DFT results

Q: What does ωB97M-V//ωB97X-D3(BJ) give for gaseous InMe(nBu) (name: butyl(methyl)indium)?
A: The In 5p contribution to the hole orbital after ionisation without geometry relaxation is 41 %, the In 5s contribution to the hole orbital after ionisation without geometry relaxation is 24 %, the C 2p contribution to the hole orbital after ionisation without geometry relaxation is 21 %, the H 1s contribution to the hole orbital after ionisation without geometry relaxation is 4 %, the weight of the vertical-ionisation hole orbital outside the span of the occupied free-atom shells is 6 % and the root-mean-square orbital radius r_rms of the electron removed by vertical ionization is 2.0 Å.

Q: What does ωB97M-V//ωB97X-D3(BJ) give for gaseous In(AsH3) (name: (arsine)indium)?
A: The In 5p contribution to the hole orbital after ionisation without geometry relaxation is 83 %, the H 1s contribution to the hole orbital after ionisation without geometry relaxation is 5 %, the weight of the vertical-ionisation hole orbital outside the span of the occupied free-atom shells is 9 % and the root-mean-square orbital radius r_rms of the electron removed by vertical ionization is 2.2 Å.

Task: estimate the ωB97M-V//ωB97X-D3(BJ) result for gaseous InH(NMe3) (name: hydrido(trimethylamine)indium).
Answer: In 5p contribution to the hole orbital after ionisation without geometry relaxation 36 %, In 5s contribution to the hole orbital after ionisation without geometry relaxation 30 %, H 1s contribution to the hole orbital after ionisation without geometry relaxation 26 %, weight of the vertical-ionisation hole orbital outside the span of the occupied free-atom shells 4 % and root-mean-square orbital radius r_rms of the electron removed by vertical ionization 2.0 Å

Q: What does ωB97M-V//ωB97X-D3(BJ) give for gaseous In(iPr-fmd)2 (name: bis(N,N'-diisopropylformamidinato)indium)?
A: The In 5p contribution to the hole orbital after ionisation without geometry relaxation is 34 %, the In 5s contribution to the hole orbital after ionisation without geometry relaxation is 34 %, the N 2p contribution to the hole orbital after ionisation without geometry relaxation is 18 %, the H 1s contribution to the hole orbital after ionisation without geometry relaxation is 4 % and the root-mean-square orbital radius r_rms of the electron removed by vertical ionization is 2.1 Å.